First-principles data

At the HSE level, SnPbMgSe₃ (space group P3m1) shows a unit cell dimension a of 4.160 Å, a unit-cell edge length c of 10.30 Å, a ρ_calc of 6.318 g/cm3, an average distance from each atom to its closest neighbor of 2.904 Å and a shortest interatomic contact of 2.795 Å.

At the GGA-PBEsol level, the (001) surface of Pt2Ni5 (space group C2/m) (11.3 Å film) shows a work function of 4.59 eV.

At the r²SCAN level, In₃Ag₂RhLa₃(10-10) surface (space group P-62m) (13.0 Å slab) shows an E_surf of 0.85 J/m2.

According to PBE0, Cu₃Na₂KP₂ (space group R-3m) has a computed largest energy gap near the Fermi level of 1.995 eV and a computed energy gap between occupied and unoccupied states of 1.995 eV.

At the PET-OMAD-S (machine-learned potential) level, Ti₈C₂N₃ (space group C2/m) shows a ΔEf of -1.35 eV per atom.

At the optB88-vdW level, W₃V₄(101) surface (space group I4/mmm) (9.1 Å slab) shows a computed bandgap energy of 0.00 eV.

At the r²SCAN level, AlKSe₂ (space group C2/c) shows an onset energy of strong light absorption (abs. coeff. 10/μm) of 4.341 eV, a reflectivity at 589 nm of 13.22 %, a n at 589 nm of 2.143, a 589 nm extinction coefficient of 0.000, a n at 193 nm of 2.561 and a 193 nm extinction coefficient of 1.633.

According to SevenNet-l3i5 (machine-learned potential), NiCoPd₈Fe₆ (space group Cmmm) has a polycrystalline shear wave velocity of 2.576 km s⁻¹ and a Debye temperature (elastic) of 359.5 K.

According to r²SCAN, a nickel dopant on a zinc site in InZnHf₄N₂ (space group P-6m2) (1-in-4 replacement) has a unit cell dimension a of 3.232 Å, a unit-cell edge length c of 14.12 Å, a ⟨d⟩ from the doped site to its 12 NNs of 3.011 Å and a change in average atomic volume of -0.863 %.

At the GGA-PBEsol level, a (010) thin film of CoIr (approximately 8 Å in thickness, {0001}-oriented in the parent hexagonal frame, platinum in place of the outermost cobalt) shows a net magnetization of 0.40 μ_B/atom.

According to MACE-MPA-0 (machine-learned potential), Mn₂ZrP₂ (space group I4/mmm) (remark: doubtful: it relaxed to a cell whose proportions differ from the given one's by over 8%) has a G_Hill of 82.87 GPa, a Hill-averaged Young's modulus of 211.7 GPa, an elastic constant C11 of 255.0 GPa, an elastic constant C12 of 118.8 GPa, an elastic constant C13 of 113.3 GPa and an elastic constant C33 of 227.2 GPa.

At the optB88-vdW level, CuCo₇ (space group R-3m) (remark: doubtful: it includes the strain energy of another functional's geometry) shows a ΔEf of 0.04 eV per atom.

According to r²SCAN, Sb substituting for Ca in CaCu3O4 (space group Cmmm) (1 in 4) (remark: doubtful: the moment doesn't fit the electron count, so bands are partly filled on this k-mesh) has a net μ_spin per cell of 3.737 μB and a largest on-site spin moment of 0.545 μB.

At the PET-OMat-S (machine-learned potential) level, Cd2Hg3Se2TeS2 (space group Pm) shows a ΔEf of -0.31 eV per atom.

According to r²SCAN+rVV10+SOC, a bismuth dopant on a tellurium site (site 2 of 2) in Mo₂SSe₂Te (space group Cm) (1-in-4 replacement) (remark: doubtful: it includes the strain energy of another functional's geometry) has a substitution energy E_sub of 1.42 eV.

According to SevenNet-l3i5 (machine-learned potential), a gallium dopant on an indium site in InRhRuHf (space group F-43m) (1-in-8 replacement) has a substitution energy E_sub of -0.33 eV.

According to PBE0, a gallium dopant on a cadmium site (site 1 of 2) in Cd₃MgTe₄ (space group I-42m) (1-in-12 replacement) (remark: doubtful) has a computed largest energy gap near the Fermi level of 1.015 eV and a net μ_spin per cell of 1 μB.

At the HSE level, GaNi₂Si (space group P4/mmm) (remark: doubtful: it includes the strain energy of another functional's geometry) shows a ΔEf of -0.45 eV per atom.

At the DD-RSH-CAM level, a neutral barium vacancy in Sn₂BaF₅I (space group Pmma) (simulation box of 36 atoms) (remark: doubtful: a hybrid seldom loses a moment, so this one has probably kept a false state from its start) shows a net μ_spin per cell of 0.000 μB and a largest on-site spin moment of 0.000 μB.

At the GGA-PBEsol level, Nb₂S₃ (space group C2/m) shows an average DOS within approximately ±0.4 eV of the Fermi level of 0.420 states/eV per atom.

According to WC, a bismuth dopant on a vanadium site in L12 Co₃V (1-in-8 replacement) has an average DOS within approximately ±0.4 eV of the Fermi level of 1.100 states/eV per atom.

According to HSEsol, a lanthanum dopant on an yttrium site in AlPd₄YMg₂ (space group R-3m) (1-in-4 replacement) has an average DOS within approximately ±0.4 eV of the Fermi level of 0.323 states/eV per atom.

At the HSE level, a copper dopant on a cadmium site in Hg₃CdS₄ (space group I-42m) (1-in-4 replacement) shows a computed largest energy gap near the Fermi level of 0.626 eV and a computed energy gap between occupied and unoccupied states of 0.000 eV.

According to revTPSS, neutral antisite aluminum on the lanthanum sublattice in Al₂CoLaMg (space group P4/mmm) (simulation box of 30 atoms) has an average DOS within approximately ±0.4 eV of the Fermi level of 0.513 states/eV per atom.